According to r2SCAN, an In atom (bonded to 6 O; 3.95 Å from the defect) at an O vacancy holding one H (charge +1; as H on metal; the missing O was bonded to 4 In; nearest metals In at 2.0 Å, In at 2.3 Å, In at 2.4 Å, In at 2.8 Å and In at 4.0 Å) in amorphous form of In2O3 (remark: such values missed their lab check, which had only other elements; a learned potential made the glass) has a ¹¹⁵In nuclear quadrupole coupling constant (C_Q) of -154 MHz and an EFG asymmetry parameter η of 0.78.